According to rSCAN, a K-for-Ba substitution in cubic barium dichloride (Fm-3m) (25% K) has a net spin moment of the cell of 0.935 μB and a largest spin moment on one atom of 0.115 μB.
According to r2SCAN, the neutral Ga vacancy in rhombohedral AlGa$_3$AsP$_3$ (R3m) (32-atom cell) (remark: doubtful: the moment doesn't fit the electron count, so bands are partly filled on this k-mesh) has a net spin moment of the cell of 1.889 μB and a largest spin moment on one atom of 0.161 μB.
At the r2SCAN+rVV10 level, a P-for-O substitution in tetragonal zinc chromite (ZnCr$_2$O$_4$) (I4$_1$/amd) (1 in 16) shows a net spin moment of the cell of 1 μB and a largest spin moment on one atom of 2.447 μB.
According to RPBE, the neutral Sb vacancy in cubic cobalt sulfoantimonide (CoSbS) (P2$_1$3) (24-atom cell) has a net spin moment of the cell of 0.929 μB and a largest spin moment on one atom of 0.232 μB.
At the r2SCAN level, the neutral B vacancy (next to 5 B and 1 C) in rhombohedral tetraboron carbide (R-3m) (30-atom cell) shows a net spin moment of the cell of 0.968 μB and a largest spin moment on one atom of 0.144 μB.
According to rSCAN, a neutral P-on-Zn antisite defect in Nowotny–Juza lithium zinc phosphide (24-atom cell) (remark: doubtful) has a net spin moment of the cell of 0.333 μB and a largest spin moment on one atom of 0.044 μB.
According to PBEsol, a neutral Ni vacancy in H2NiO2 (P-3m1) (under +0.75% of biaxial strain in the (0001) plane, 45-atom cell) has a net spin moment of the cell of 14 μB and a largest spin moment on one atom of 1.541 μB.
At the RPBE+D3 level, a Hg-for-Au substitution in cubic rubidium auride (RbAu) (Pm-3m) (1 in 16) (remark: doubtful) shows a net spin moment of the cell of 0.000 μB and a largest spin moment on one atom of 0.000 μB.
At the r2SCAN+D4 level, an As-for-Se substitution in trigonal InGa$_3$SeS$_3$ (P3m1) (1 in 4) shows a net spin moment of the cell of 1 μB and a largest spin moment on one atom of 0.172 μB.
According to PBE, carbon incorporated on the nitrogen sublattice (C_N) in tetragonal InGaAl₂N₄ (#111) (substituted fraction x = 1/16) has a net spin moment of the cell of 1 μB and a largest spin moment on one atom of 0.524 μB.
According to SCAN, a Zn-for-Al substitution in rhombohedral ordered In$_{1.5}$Al$_{0.5}$O$_3$ (R3) (1 in 4) has a net spin moment of the cell of 1 μB and a largest spin moment on one atom of 0.110 μB.
At the r2SCAN level, Fe substituting for Hf in BaSrHf2O6 (Cmmm) (25% Fe) shows a net spin moment of the cell of 4 μB and a largest spin moment on one atom of 3.377 μB.
According to LDA, the neutral Ga vacancy (site 1 of 4) in trigonal InGa$_4$AlN$_6$ (P3m1) (36-atom cell) has a net spin moment of the cell of 2.924 μB and a largest spin moment on one atom of 0.684 μB.
According to PBEsol, an Ag-for-Cu substitution in orthorhombic copper iron tin sulphide (Cu$_2$FeSnS$_4$) (Fmm2) (1 in 8) has a net spin moment of the cell of 0.000 μB and a largest spin moment on one atom of 2.834 μB.
According to PBEsol, a Pb-for-Sb substitution in skutterudite iridium triantimonide (1 in 24) (remark: doubtful) has a net spin moment of the cell of 0.174 μB and a largest spin moment on one atom of 0.017 μB.
At the PBE level, a Mn-for-vanadium substitution in rhombohedral TiVO$_3$ (R-3) (1 in 8) shows a net spin moment of the cell of 2 μB and a largest spin moment on one atom of 4.116 μB.